Computed values

Calculations on Nb7 P8 Ta1 in Cmm2 with MACE-MPA-0 (machine-learned potential) yield a compression modulus of 207 GPa. Calculations on Ag1 Ca1 Se4 Sr1 Y1 in P2/m with r²SCAN yield an average volume per atom of 26.4 Å^3/atom. With AM05, we obtain for the Ag_Ca defect in sodalite-type Ca4Al6O13 (1 in 8) a net magnetic moment of the simulation cell (spin only) of 1 μB and a maximum spin magnetic moment on a single atom of 0.359 μB. Calculations on Ga substituting for Sc (site 2 of 2) in Sc6As5Te in C2/m (1 in 18) with HSE06 (remark: doubtful: it includes the strain energy of another functional's geometry) yield a ΔE_sub of 3.75 eV. Calculations on the Ir_Ge defect in Ge1 S2 in I-42d (1 in 10) with HSE06 (remark: doubtful) yield a calculated largest eigenvalue gap in the neighborhood of the Fermi level of 0.671 eV. Experiment gives undoped Ge1 S2 (amorphous) an optical gap of 3.2 eV (298 K, approximate). Calculations on a (110)-oriented tetragonal CeC2 surface in I4/mmm (7.9 Å film) with r²SCAN yield a surface energy γ of 0.82 J/m². With HSE06, we obtain for the V_N[0] defect (site 4 of 8) in Al5 In1 N8 Sc2 in Pm (32-atom cell, from the pure elements) (remark: doubtful: it includes the strain energy of another functional's geometry) a formation enthalpy of 4.97 eV. With mTASK, we obtain for Bi2 Pd4 Sr1 in I4/mcm a DOS near EF (about ±0.4 eV) of 0.452 states/eV per atom. With optB88-vdW, we obtain for Fe substituting for Co (site 3 of 3) in RuCo6 in R-3m (16.7% Fe) a DOS near EF (about ±0.4 eV) of 1.377 states/eV per atom, a spin polarization near EF of -30.88 %, a net magnetic moment of the simulation cell (spin only) of 9.511 μB and a maximum spin magnetic moment on a single atom of 2.354 μB. With optB88-vdW, we obtain for the Zr_Hf defect in Fe4 Hf1 Mo1 in F-43m (1 in 4) (remark: doubtful: it includes the strain energy of another functional's geometry) a ΔE_sub of 0.22 eV. With vdW-DF2, we obtain for the Ga_Zn defect in F6 Pd1 Zn1 in R-3 (1 in 4) a net magnetic moment of the simulation cell (spin only) of 1 μB and a maximum spin magnetic moment on a single atom of 0.210 μB. With PBEsol+DMFT, we obtain for NaRhS2 in P-3m1 a largest long-lived d-shell local moment in the paramagnetic state of 0.000 μB and a maximum short-time (τ = 0) d-shell moment of 1.158 μB. Calculations on Al7 Nb2 Ta4 in R3m with SevenNet-l3i5 (machine-learned potential) yield an aggregate shear-wave velocity VS of 2.563 km/s and an elastic Debye temperature θD of 336.7 K. Calculations on the Ba_K defect in Ag2 K2 Se4 Ti1 in C222 (1 in 8) with HSE06 yield a calculated largest eigenvalue gap in the neighborhood of the Fermi level of 1.366 eV, a calculated energy of the lowest unoccupied state relative to the highest occupied state of 0.419 eV, a net magnetic moment of the simulation cell (spin only) of 1 μB and a maximum spin magnetic moment on a single atom of 0.423 μB. With MACE-MPA-0 (machine-learned potential), we obtain for Hf6 Nb6 Si1 Sn3 in R-3 an elastic tensor component C44 of 69.06 GPa, a Γ-point frequency of the computational cell's topmost phonon branch of 229.4 cm-1, a mixing energy relative to Hf3Nb3Si2 and Hf3Nb3Sn2 in the R-3 structure of 8.843 meV atom⁻¹, a ν (Hill average) of 0.275, a longitudinal sound velocity vl (polycrystalline) of 4.337 km/s and an aggregate shear-wave velocity VS of 2.415 km/s. With optB88-vdW, we obtain for S1 Sb3 Sc5 in P-31m a DOS near EF (about ±0.4 eV) of 0.743 states/eV per atom.